Simulation summary

Compound; Symmetry; Functional; Remark; Formation energy [eV/atom]
ordered Hf0.5Zr0.5NbO4; Cm, no. 8; RPBE; doubtful: it includes the strain energy of another functional's geometry; -2.79